[HSE06 hybrid DFT] 3C-SiC (F-43m), Si on C's site, 3C polytype, charge +1, spin 1/2, about Cs symmetry, nucleus: Si with 3 C at 1.86 to 1.88 Å and 1 Si at 2.16 Å, 2.16 Å from the atom with the most spin, mean of 2 alike (remark: the isotropic part lacks core polarization): isotropic ²⁹Si hyperfine coupling a = 7.32 MHz, axial ²⁹Si hyperfine coupling b (A∥ = a + 2b) = -2.94 MHz